Crystal  Space group  Case  Method  Remark  Result
TiMnGa4  P4/mmm  Nb incorporated on the Ti sublattice, 1 of 4 replaced  DFT-r2SCAN  -  lattice constant a 4.386 Å; lattice constant c 5.345 Å; mean distance from the doped site to its 10 nearest neighbours 2.644 Å; change in volume per atom 0.902 %
HfMoAs  P31m  neutral H interstitial, 27-site supercell  WC  -  density of states within about 0.4 eV of the Fermi level 0.360 states/eV per atom
SrZrCu10  Pmmm  neutral Cu vacancy (site 4 of 5), 24-atom cell, from the pure elements  BEEF-vdW  doubtful: it includes the strain energy of another functional's geometry  formation energy 0.6 eV
SrTe2  Pnma  neutral vacant Te site (7-fold site), 24-site supercell  DFT (LDA)  doubtful: the cells may differ in a second way, such as a distortion that only some of them made, so their differences needn't come from the stated change  calculated widest gap near the Fermi level 0.716 eV; calculated gap between filled and empty levels 0.716 eV
RhSb3Se6S2  C2/m  -  HSE06+D3(BJ)  -  calculated band gap 0.0 eV
CrGaAl2  I4/mmm  -  PBEsol+DMFT  -  largest lasting moment of a d shell in the paramagnet 1.654 μB; largest instantaneous moment of a d shell 2.477 μB
GaBPAs  R3m  neutral vacant P site, -1.2% biaxial strain in the (0001) plane of the ordered structure, 28-atom supercell, referenced to the pure elements  SCAN+rVV10  -  formation energy 2.0 eV
Fe2PtNi4  Cm  (010) surface, 3.9 Å film  DFT-HSE06  -  density of states within about 0.2 eV of the Fermi level 0.254 states/eV per atom; spin polarisation near the Fermi level 12.50 %; largest spin moment on one atom 3.505 μB
Al3AsSb2 (100) surface  I-4m2  t_film = 10.6 Å  DFT-HSE06  -  surface energy 0.7 J/m²
Zr4Au4AlGa3  P-43m  -  DFT-r2SCAN  -  longitudinal speed of sound in a polycrystal 4.657 km/s; transverse speed of sound in a polycrystal 2.442 km/s; elastic Debye temperature 296.8 K
ZrNb3N4  P-6m2  neutral Zr-on-Nb antisite (site 1 of 2), 32-atom supercell, referenced to the pure elements  DFT-r2SCAN  -  formation energy -1.1 eV
Sn3CuO4  Amm2  2D slab, number of layers: 2  MS-PBEl  -  density of states within about 0.2 eV of the Fermi level 0.166 states/eV per atom